crystal, space group, case, functional, largest shift of a host atom [Å]
Mg6In2N, #123, "neutral Ne_i, 36-atom cell", DFT-r2SCAN, 0.395
Ni6In2N, #123, "neutral N_i, 36-atom cell", DFT-r2SCAN, 0.271
ferroelectric lithium niobate, #161, "neutral F_i, 40-atom cell", DFT-r2SCAN, 2.563
Ni2Se3, R-3c, "neutral Se interstitial, 30-atom cell", DFT-r2SCAN, 0.252
Ca3Ir2Si4, #12, "neutral Ir_i, 27-atom cell", DFT-r2SCAN, 0.477
CsLiHgF6, #149, "neutral F_i, 27-atom cell", DFT-r2SCAN, 2.058
In7NAs6, #160, "neutral V_In (site 1 of 7), 42-atom cell", DFT-r2SCAN, 0.357
BSiPN4, R3, "neutral N vacancy (3-fold site), 56-atom cell", DFT-HSE06, 0.284
Sr5Cu2O8, #139, "neutral B_i, 45-atom cell", DFT-r2SCAN, 0.980
Sr4Hf3TiO12, #2, "neutral V_O (site 1 of 6), 40-atom cell", DFT-r2SCAN, 0.122
ScVO3, Pnma, "neutral F interstitial, 40-atom cell", DFT-r2SCAN, 0.609
CsAg3Br6, #1, "neutral Ag_i, 30-atom cell", DFT-r2SCAN, 0.242